Simulation summary

According to HSE06 on r2SCAN geometries, an O atom (bonded to 1 In, 1 Ga and 1 Zn at 1.84 to 2.04 Å) in low-density non-crystalline InGaZnO4 (mass density 5.53 g/cm³) (undefected host, quenched structure no. 7) (remark: such values missed their lab check; a learned potential made the glass) has a ¹⁷O NMR quadrupolar coupling parameter C_Q of 5.90 MHz.